crystal, space group, method, result
Ag₄Al₅, No. 8, r²SCAN, mean Bader effective charge QB of Ag -0.71 e; mean Bader effective charge QB of Al 0.57 e
Na₃MoN₃, No. 9, HSE06, calculated band gap 2.52 eV